First-principles data

According to HISS + transition-state theory with a kT/h prefactor, an O vacancy near the interface of amorphous SiO2 on amorphous InGaZnO4 (model 2) (1.2 Å into the amorphous InGaZnO4 from interface 1, total charge +1, reaction: H in the O vacancy → the vacancy + H on a nearby anion) (remark: one path at one site in one model; the products have a lower arrangement; not checked against measurements) has a decadic logarithm of the ZPVE-corrected rate constant of the reverse reaction in s⁻¹ at 125 °C of 5.5 and a decadic logarithm of the ZPVE-corrected rate constant of the reverse reaction in s⁻¹ at 400 °C of 8.7.
At the r2SCAN level, an H atom (neighbours Zn at 1.66 Å (which has 3 O), In at 1.96 Å (4 O); nearest O at 2.45 and 2.47 Å) at interstitial H (charge -1; as H on metal; nearest metals Zn at 1.7 Å, In at 2.0 Å, Zn at 2.7 Å, In at 2.8 Å and In at 3.2 Å) in amorphous In-Zn oxide (In:Zn = 2:1) (remark: such values missed their lab check, which had only other elements; a learned potential made the glass; usually not the lowest form at this charge) shows a C_Q(²H) of 0.053 MHz and an electric field gradient asymmetry parameter of 0.44.
According to LAK with a full core hole on r²SCAN geometries, an O atom (neighbours Ga at 1.82 Å (which has 4 O), Zn at 1.92 Å (4 O), In at 2.15 Å (4 O); 2.68 Å from the defect) at an O vacancy (charge +2; the missing O was bonded to 2 Ga and 1 Zn; nearest metals Zn at 2.6 Å, Ga at 3.0 Å, Zn at 3.1 Å, Ga at 3.1 Å and In at 3.1 Å) in a-InGaZnO (In:Ga:Zn = 1:1:4) (remark: such values missed their lab check; a learned potential made the glass; includes a lasting rearrangement of the glass) has a ΔE_onset (O K-edge XAS, relative to the same atom without the defect) of -0.30 eV and a shift in the center of gravity of the O K-edge absorption relative to the same atom without the defect of -0.07 eV.
At the PBEsol level, Mg located at the Σ7 (321)[-111] symmetrical tilt grain boundary in body-centred cubic Mo (solute coverage of one atom per 0.93 nm²) (remark: only its sign in r2SCAN was checked against measurements) shows a ΔW_sep per solute atom (Rice-Wang), as-cleaved solute site, negative for embrittlement of -0.72 eV.
According to r²SCAN+rVV10, the etch step *Ti + *OH + HF(g) + H2O(g) → *Ti-F + H2O(g) + H2O(g) (HF turning OH into H2O, with H2O as the proton's relay) on hydroxylated anatase TiO2(001), with 4.7 terminal OH per nm² (1.28 nm² slab cell) (remark: not checked against measurements) has a barrier height measured from the adsorbed state of 0.48 eV and an energy of the transition state relative to the isolated reactants of -1.08 eV.
According to one-shot HSE06 on r²SCAN+rVV10 orbitals and geometries, a freestanding Hf0.5Zr0.5O2 membrane with (010) faces and 4 cation layers, derived from the polar oIII polymorph (Pca2_1) (polarized along c, alternating planes of hafnium and zirconium, 2 oxygen per 27 Å² of each face exchanged for 2 fluorine apiece) (remark: not checked against measurements; it may have no barrier to the lower form; only metastable; the k-mesh can miss a band edge) has an ionization energy (IE) on the side with the higher vacuum energy of 10.62 eV, an E_vac − E_VBM at the surface with the lower E_vac of 8.52 eV, an electron affinity Eea of the termination with the higher vacuum energy of 4.91 eV, an electron affinity χ at the face with the lower vacuum level of 2.81 eV and a calculated bandgap energy (counting any surface states) of 5.71 eV.
According to ωB97X-D3(BJ), gaseous Cr(CO)3 (name: tricarbonylchromium) (remark: a ground state's spin is unsure) has a Cr Hirshfeld charge of 0.28 e, a least positive net Hirshfeld charge on one coordinated CO of -0.14 e, a max. signed Hirshfeld charge on one CO ligand of -0.07 e, a Hirshfeld spin population on the Cr atom of 3.55, a minimum Hirshfeld spin population on a single CO ligand of -0.03 and a highest integrated spin density on one carbonyl ligand (Hirshfeld partitioning) of 0.24.
According to ωB97M-V/SMD//B3LYP-D4, the aqueous cleavage of the W-O bond of WO2(OH)-OWO2OH (a cluster model of WO3) by HF with H3O⁺ (3 further explicit waters, etchant at 1 mol/L, its parts already together, a path on which the metal first binds the new group) (remark: this method missed its lab check; includes the metal's uptake of water; the metal may hold too few waters; forms with a further bridge, which can be much lower, were left out) has a Gibbs energy change ΔG for forming the prereaction complex from the separated reactants at 25 °C of 17.9 kJ/mol, a relative Gibbs energy of TS1 (W-F bond forming and H transfer, 25 °C, separated reactants taken as zero) of 21.8 kJ/mol, a ΔG for forming the first intermediate, with the bond unbroken and a new non-water ligand on the metal, from the separate reactants at 25 °C of -56.7 kJ/mol, a G_rel of the 2nd TS (H transfer, 25 °C, reference: reactants at infinite separation) of -41.5 kJ/mol, a free energy of intermediate 2, with the bond unbroken and a new non-aqua ligand on the metal centre, relative to the isolated reactants at 25 °C of -44.3 kJ/mol and a Gibbs free energy change from the isolated reactants to transition state 3 (tungsten–oxygen bond scission) at 25 °C of -7.7 kJ/mol.
According to a mean-field microkinetic model on rev-vdW-DF2 (worse than guessing on published processes), thermal ALD of NiAl on Al/Ni-terminated NiAl(110) from Ni(CH2CHCH2)2, then AlCl3, then H2 (doses: 10 Pa for 2 s then 100 Pa for 10 s then 100 Pa for 10 s, with 5 s purges) (remark: this model missed its lab check; growth from the precursor alone may be false; the model has no sink for the precursor's carbon, so any that stays limits growth; self-limited growth, off the film's composition) has a net Al loading per cycle at T = 400 °C of 0.54 atoms/nm² and a net Ni loading per cycle at T = 400 °C of 1.6 atoms/nm².
At the harmonic transition-state theory on RPBE//rev-vdW-DF2 level, the H-elimination step cyclo[C(CH2CH3)CH2CH2CH2CH2]* → cyclo[C(CH2CH3)CH2CH2CH2CH]* + H* on an IrAl(110) slab with Al/Ir termination shows a log10 of the rate constant of the forward reaction in s⁻¹ at 200 °C of 7.9, a log10 of the rate constant of the forward reaction in s⁻¹ at 300 °C of 8.8, a log10 of the rate constant of the forward reaction in s⁻¹ at 400 °C of 9.5 and a lg(k_rev/s⁻¹) at 300 °C, site-normalised, unit coverages of 1.3.
At the ωB97X-D3(BJ) level, gaseous SbCl2(OEt)⁺ (doublet, cation of: dichloro(ethoxo)antimony) (remark: the ion is at best metastable) shows a Sb Hirshfeld charge of 0.73 e, a Hirshfeld atomic charge of each Cl of -0.06 e, a sum of Hirshfeld atomic charges over the ethoxo ligand of 0.38 e, a Hirshfeld spin population on the Sb atom of 0.01, a Hirshfeld spin density on each chlorine atom of 0.00 and a Hirshfeld spin population ρs(OEt) of 0.97.
According to r²SCAN+rVV10, the etch step (*O)2SiF2 + HCl(g) + H2O(g) → (*O)SiClF2 + *OH + H2O(g) (HCl breaking the Si-O back bond, with H2O as the proton's relay) on α-quartz SiO2(0001) with 9.7 geminal silanols per nm² (1.44 nm² cell) (remark: the saddle covers only a later part of the step) has a ΔZPE (separated reactants → TS) of 0.25 eV.
At the ωB97M-V/SMD//B3LYP-D4 level, Si-O hydrolysis of Si(NHSiH3)(OSiH3)(OH)-OSiH3 (SiON cluster model) by H2O(l) (in neat water with 3 additional explicit waters, associative route) (remark: this method missed its lab check) shows an electronic energy of the third intermediate (an adduct) with respect to the isolated reactants of 9.8 kJ/mol, an electronic energy change from the isolated reactants to the fourth TS (cleavage of the silicon–oxygen bond) of 12.6 kJ/mol and an electronic energy of the exit-channel complex relative to the separated-reactant asymptote of -25.0 kJ/mol.
At the transition-state theory on ωB97M-V//r²SCAN+rVV10 level, the ligand transfer F* + SnCl4 → Cl* + SnFCl3, which hands Cl to a top Hf atom (originally bonded to 5 F and 1 O) on amorphous HfO2 surface with an F coverage of 6.7 nm⁻² (1.19 nm² slab cell) (remark: r2SCAN+rVV10 missed its lab check on barriers; a higher saddle may lie on the way; a lower path may exist; one patch of a glass that a learned potential made; the barrier may be largely the molecule's release from another site; the products lie above the transition state; the surface is metastable, as it has a lower form) shows a log10 of the rate per empty site in s⁻¹ for gas-phase reactant at 1 Torr crossing the barrier at 250 °C of 3.2, a log10 of the rate per empty site in s⁻¹ for gas-phase reactant at 1 Torr crossing the barrier at 350 °C of 2.6, a log10 of the rate constant (s⁻¹) from the adsorbed state at 150 °C of 3.3, a log10 of the rate constant (s⁻¹) from the adsorbed state at 250 °C of 4.9 and a log10 of the rate constant (s⁻¹) from the adsorbed state at 350 °C of 6.1.
According to transition-state theory on rev-vdW-DF2//r²SCAN+rVV10, the reaction Ge-H* + Ru(tmm)(CO)3 → Ge-Ru(CO)3(tmm·H)* (Ru(tmm)(CO)3 = tricarbonyl(trimethylenemethane)ruthenium) on Si0.5Ge0.5(100)-(2×1), with one H on each dimer atom (1.22 nm² cell, gas at 10 Pa) (remark: this method missed its lab check on sticking probabilities; from a constrained structure, not a true saddle; one random arrangement of the alloy; with estimated vibrations) has an Arrhenius activation energy of the reaction from the adsorbed state at 250 °C of 1.36 eV, a log10 of the forward rate constant from the adsorbed state (s⁻¹) at 250 °C of -0.9, a log10 of the back-reaction rate constant in s⁻¹ at 250 °C of -5.1 and a log10 of the fraction of impinging molecules that react at 250 °C of -15.0.
At the r2SCAN level, the jump of one matrix aluminum atom into an adjacent vacant aluminum site in Ni2Al3 (P-3m1, no. 164) (initial site Al 1a, final site Al 2d, hop distance 2.88 Å, jump vector [0.33, 0.67, -0.35] in crystal coordinates) (remark: not checked against measurements) shows an activation barrier for the jump of 0.97 eV and an energy barrier for the reverse jump of 1.04 eV.
According to B3LYP-D4/C-PCM, the first intermediate in the aqueous cleavage of the Si-O bond of Si(OSiH3)2(CH3)-OSiH3 (a cluster model of a low-k organosilicate) by HF with H3PO4 (3 further explicit waters, etchant at 1 mol/L, its parts already together, associative path; at this point: adduct) has a Si-O bond distance (bond to the leaving group) of 1.789 angstrom, an interatomic distance between Si and F in the new bond of 1.830 angstrom and a ∠(new bond, bond to LG) of 175 °.
According to r²SCAN on HSE06 geometries, O-site N (NO) in HfSiO4 (hafnium orthosilicate) (I4_1/amd, no. 141) (charge +2, spin 1/2, about C1 symmetry, nucleus: Si with 3 O at 1.59 to 1.60 Å and 1 N at 1.84 Å, 1.84 Å from the atom with the most spin) (remark: a lower, rearranged state exists) has an atomic spin population (Voronoi partitioning) of -0.003 electrons.
At the RPBE//rev-vdW-DF2 level, Br atom transfer from adsorbed Al(CH3)Br2 to the Al-terminated Al3Ta(110) surface, leaving Al(CH3)Br* (remark: this method puts whole depositions too far uphill) shows a reaction energy at infinite separation of the adsorbed species of 0.28 eV.
According to PBE0-D3(BJ)//ωB97X-D3(BJ), the ionizing collision of an electron with a free RhOBr molecule producing RhBr + O⁺ + 2e (remark: not checked against measurements) has a reaction threshold energy from thermochemistry at 0 K of 17.52 eV.
At the harmonic transition-state theory on r²SCAN+rVV10//rev-vdW-DF2 level, the elementary step CCHCCHC* + * → CCHC* + CHC* on Co(0001) (remark: the same calculation in rev-vdW-DF2 missed its lab check on barriers; its magnetic state may differ from rev-vdW-DF2's; the barrier may be too low, as DFT didn't follow the whole path) shows a log10 of the rate constant of the forward reaction in s⁻¹ at 200 °C of 1.5, a log10 of the rate constant of the forward reaction in s⁻¹ at 300 °C of 3.6, a log10 of the rate constant of the forward reaction in s⁻¹ at 400 °C of 5.1 and a lg(k_rev/s⁻¹) at 300 °C, site-normalised, unit coverages of 4.8.
At the r²SCAN with HSE06 band edges + a polaron self-interaction correction level, Ta-site Cd (CdTa) in B-tantala (remark: the host's gap is unsure; the carriers probably lie mostly on the host's atoms) shows a (+1/-2) CTL above the VBM of 1.43 eV, a (+1/-2) CTL below the CBM of 3.31 eV, a (-2/-3) CTL above the VBM of 1.44 eV and a (-2/-3) CTL below the CBM of 3.30 eV.
At the PBE0-D3(BJ)//ωB97X-D3(BJ) level, gaseous BF3(PMe3) (name: trifluoro(trimethylphosphine)boron) (remark: not checked against measurements) shows a VIE of 10.00 eV and an IP_ad (cation is a complex of weakly interacting fragments) of 8.23 eV.
At the r²SCAN on HSE06 geometries level, interstitial Ta in beta-Si3N4 (P63/m) (charge +1, spin 1, about S6 symmetry, nucleus: Si with 4 N at 1.72 to 1.76 Å, 3.48 Å from the atom with the most spin, mean of 6 alike) (remark: the isotropic part lacks core polarization) shows a Si-29 contact hyperfine constant of -7.12 MHz and an anisotropic HF interaction constant b for ²⁹Si (defined by A∥ = a + 2b) of -0.42 MHz.